Calculated properties

[LAK on r²SCAN geometries] amorphous 4:1:1 indium-gallium-zinc oxide, Ga atom (bonded to 5 O; 3.18 Å from the defect) at interstitial H (charge +1; as a hydroxyl; nearest metals Ga at 2.4 Å, In at 2.6 Å, In at 2.6 Å, In at 2.9 Å and Ga at 3.2 Å) (remark: such values missed their lab check; a learned potential made the glass): quadrupole coupling C_Q of ⁷¹Ga = -10.6 MHz
[HSE06] wurtzite GaN in which Be replaces 8.33% of the cations and O replaces 8.33% of the anions, unstressed, disorder represented by a single Ga44Be4N44O4 quasirandom cell (remark: this method missed its lab check): calculated band gap (counting any defect levels) = 3.39 eV
[r²SCAN + T-matrix and Boltzmann transport] diamond (C), Pt(C) defect, defect charge +1, spin moment 1 μ_B, 1×10²⁰ defects per cm³, phonon-electron scattering not included (remark: this method missed its lab check on dopants that give free carriers; leaves out scattering by the defect's spin or reorientation; rough, as its electronic state depends on the k-points; the force constants are rough): mean phonon-defect scattering rate from the mass change alone (4 THz) = 33 ns⁻¹, mean phonon-defect scattering rate from the mass change alone (6 THz) = 1600 ns⁻¹, mean phonon-defect scattering rate from the mass change alone (8 THz) = 210 ns⁻¹, mean phonon-defect scattering rate from the mass change alone (12 THz) = 73 ns⁻¹, mean phonon-defect scattering rate from the mass change alone (16 THz) = 53 ns⁻¹, mean phonon-defect scattering rate from the mass change alone (24 THz) = 76 ns⁻¹
[rev-vdW-DF2] 5-layer stack of WSe2 in AbA BcB AbA BcB CbC stacking, registry given bottom first, anions in caps (remark: not checked against measurements): valence band maximum relative to the vacuum above = -5.109 eV, conduction band minimum relative to the vacuum above = -4.051 eV